compound	space group	method	reflectance (λ = 450 nm) [%]	reflectance (λ = 550 nm) [%]	reflectance (λ = 633 nm) [%]	reflectance (λ = 650 nm) [%]
Au4 Ba2 Ge1 In3	No. 115	r2SCAN meta-GGA	58	64	68	68
Ag4 As2 Sr1	No. 166	r2SCAN meta-GGA	44	49	49	49
In5 Rh6 Ti1	No. 65	r2SCAN meta-GGA	55	54	52	52
Cu1 In2 Mg1	No. 63	r2SCAN meta-GGA	77	72	69	70
Al1 Au4 Li3	No. 139	r2SCAN meta-GGA	78	79	80	80
Cu10 Hf1 La1	No. 47	r2SCAN meta-GGA	48	54	59	61
antiperovskite La3SnC	-	r2SCAN meta-GGA	45	42	41	41
Al1 Fe1 Mn2	No. 99	r2SCAN meta-GGA	55	51	57	57
Y2Cu7Al3	P2/m	r2SCAN meta-GGA	37	49	64	67
Au1 Sb1 Sn4	No. 63	r2SCAN meta-GGA	76	80	81	81
Ba2 N1 Rh1 Zn1	No. 11	r2SCAN+rVV10	41	39	40	41
Ca2 Cu9 Y1	No. 166	r2SCAN meta-GGA	53	62	65	67
Ga4 La2 Sr1	No. 71	r2SCAN meta-GGA	46	53	51	51
Au4 Mn1	No. 71	r2SCAN meta-GGA	51	50	54	56
DyRhIn5	P4/mmm	r2SCAN meta-GGA	60	58	59	59
Sc5Ru4Cu	P4/mmm	r2SCAN meta-GGA	42	46	39	39